DFT results

When RbScS2 (R-3m) is calculated with DFT (r2SCAN), the elastic constant (C11) is 98.7 GPa, the elastic constant (C12) is 28.3 GPa, the elastic constant (C13) is 28.1 GPa, the elastic constant (C33) is 104 GPa, the elastic constant (C44) is 32.1 GPa and the elastic constant (C14) is 10.8 GPa.
We ran DFT (r2SCAN) on PdAu2Sn2 (C2/c) and found that its mean Bader basin volume (Pd) is 18.9 Å³, its mean Bader basin volume (Au) is 20.8 Å³ and its mean Bader basin volume (Sn) is 19.6 Å³.